DFT results

Formula	Space group	System	Method	Result
cubic tungsten	Im-3m, cubic	substitutional Nb on the W site at the 1/2⟨111⟩ 71° mixed dislocation, 1/2⟨111⟩(110) slip system, dislocation line along ⟨111⟩, one defect every 8.2 Å along the dislocation	PBEsol	distance from Nb to its nearest atom (in the bulk) 2.74 Å; Löwdin charge of Nb (in the bulk) 0.08 e
cubic tantalum metal	Im-3m, cubic	substitutional Nb on the Ta site at the 1/2⟨111⟩ screw dislocation, Burgers vector b = 1/2⟨111⟩, ξ = ⟨111⟩, linear defect density of 1 per 8.5 Å	PBEsol	distance from Nb to its nearest atom (at the core) 2.77 Å; Löwdin charge of Nb (at the core) 0.05 e; distance of its best site from the core's centre 2.9 Å; excess Voronoi volume of its best site in the clean core 0.6 %